Computed values

Crystal, Space group, System, Theory, Electron effective mass m* [mₑ]
scheelite-type calcium molybdenum oxide, "I4_1/a, no. 88", applied [110]–[001] shear of +4.5%, DFT-r2SCAN, 2.75